First-principles data

SiGeS4 [P21] by vdW-DF-C09 → mh* (harmonic average over directions) 1.667 m0
delafossite InAgO2 [#166] by DFT (PBEsol) (remark: doubtful: the gap is so narrow that the bands may be inverted) → mh* (harmonic average over directions) 1.089 m0
ordered Mg0.5Zn0.5S [#156], 2/2 SL by mTASK → mh* (harmonic average over directions) 0.676 m0
GaAlMgSe4 [#16], 3/3 SL by r2SCAN meta-GGA (remark: doubtful) → mh* (harmonic average over directions) 0.958 m0
CsRbCaMgSb2 [Pm], 2 + 2 superlattice by DFT (PBEsol) (remark: doubtful) → mh* (harmonic average over directions) 0.820 m0
SnSeS [#24], 1/1 SL by TASK (remark: doubtful) → mh* (harmonic average over directions) 0.832 m0
GaP [#136] by r2SCAN meta-GGA → mh* (harmonic average over directions) 0.324 m0; vs observed: GaP (F-43m): hole mass 0.6 m_e (single value)
AuAgSr2Ba2O4F2 [#12], 4/4 SL by r2SCAN meta-GGA → mh* (harmonic average over directions) 9.017 m0
Al2SeSBrCl [#6], 2/2 SL by rev-vdW-DF2 (remark: doubtful: two programs disagree under rev-vdW-DF2) → mh* (harmonic average over directions) 1.127 m0
NbTaNaLiSe6 [#8], 1/1 SL by r2SCAN meta-GGA → mh* (harmonic average over directions) 0.834 m0
TiGeO4 [#4], 4/4 SL by DFT (PBEsol) (remark: doubtful) → mh* (harmonic average over directions) 3.381 m0
Bi2VSbO8 [I-4], 1 + 1 superlattice by WC → mh* (harmonic average over directions) 1.203 m0